| compound | case | theory | e²qQ/h for ⁶⁹Ga [MHz] | Voronoi spin population of the atom [electrons] |
|---|---|---|---|---|
| wurtzite gallium nitride | Fe replacing Ga complexed with F replacing N, charge +2, spin 5/2, about Cs symmetry, nucleus: Ga with 4 N at 1.93 to 1.96 Å, 3.2 Å from the atom with the most spin, mean of 2 alike, the lower in isotropic coupling's size of 2 such | PBEsol on HSE06 geometries | -8.64 | 0.016 |
| β-gallium oxide | Fe replacing Ga complexed with Be replacing Ga, charge -1, spin 5/2, on the Ga site with 4 O at a mean 1.84 Å and the Ga site with 6 O at a mean 2.00 Å, about C1 symmetry, nucleus: Ga with 6 O at 1.92 to 2.18 Å, 2.94 Å from the atom with the most spin | PBEsol on HSE06 geometries | 10.3 | 0.006 |